DFT results

* Ir2Rh [P4/mmm]: DFT-HSE06 density of electronic states g(E) within roughly 0.2 eV on either side of the Fermi level 0.780 states/eV per atom
* Hf$_{2}$CSb [P6$_{3}$/mmc], neutral Hf vacancy, relative to the pure elements, supercell of 32 atoms: DFT-PBEsol ΔE$_{f}$ 3.98 eV
* (110) Ge$_{2}$SnTe$_{4}$ surface [C2/m], d$_{slab}$ = 15.5 Å: optB86b-vdW density of electronic states g(E) within roughly 0.2 eV on either side of the Fermi level 0.349 states/eV per atom
* (010) TiCoSn surface [Pnma], d$_{slab}$ = 8.1 Å: r2SCAN+rVV10 calculated band gap 0.00 eV
* H$_{2}$MnAsO$_{5}$ [C2/c], neutral Li at an interstitial site, 36-atom supercell: DFT-PBEsol (remark: not the ground state) largest atomic shift in the host crystal 0.228 Å
* (10$\bar{1}$0) KCoCl$_{3}$ surface [P6$_{3}$/mmc], d$_{slab}$ = 17.7 Å: DFT-PBEsol density of electronic states g(E) within roughly 0.2 eV on either side of the Fermi level 0.870 states/eV per atom, near-E$_{F}$ spin polarization -92.40 %, largest local spin magnetic moment μ$_{spin}$ 2.452 μB
* YCuPb, (10$\bar{1}$0)-oriented slab, thickness ~8 Å, Au replacing the outermost Cu atoms: DFT-PBEsol (remark: doubtful) density of electronic states g(E) within roughly 0.2 eV on either side of the Fermi level 0.598 states/eV per atom
* RbLiH$_{2}$Br$_{2}$Cl$_{2}$ [C2]: AM05 CBM effective mass 0.44 mₑ
* (10$\bar{1}$0) YPtSn surface [P$\bar{6}$2m], d$_{slab}$ = 12.9 Å: DFT-r2SCAN surface energy 1.37 J/m2
* TaNb2Al9 [C2/m], (100) surface, 8.5 Å film: DFT-PBEsol surface energy 2.44 J/m2
* CaGa4 [I4/mmm]: DFT (LDA) density of electronic states g(E) within roughly 0.4 eV on either side of the Fermi level 0.259 states/eV per atom
* (100) ZrIn$_{2}$Al surface [I4/mmm], d$_{slab}$ = 10.3 Å: HISS (remark: doubtful) density of electronic states g(E) within roughly 0.2 eV on either side of the Fermi level 0.439 states/eV per atom
* FePd2Ni6 [C2/m], (010) surface, 5.3 Å film: DFT-r2SCAN net magnetization 0.98 Bohr magnetons per atom
* MgHfZn$_{2}$ [Fm$\bar{3}$m]: r2SCAN+SOC volume 17.1 Å³/atom
* (100) MgZn$_{2}$S$_{3}$ surface [Cmc2$_{1}$], d$_{slab}$ = 11.6 Å: DFT-PBEsol surface energy 0.47 J/m2
* Ba$_{2}$Sr$_{2}$Se$_{3}$Te [I4/mmm]: PET-OMAD-S (machine-learned potential) elastic modulus C$_{44}$ 14.60 GPa, frequency of the highest optical mode at Γ in the computed cell 150.9 cm^-1, mixing energy relative to Ba$_{4}$Se$_{3}$Te and Sr$_{4}$Se$_{3}$Te in the I4/mmm structure 36.66 meV per atom, polycrystalline Poisson's ratio ν (Hill average) 0.265, aggregate compressional wave velocity V$_{P}$ 3.731 km/s, transverse elastic wave velocity in the polycrystal 2.109 km/s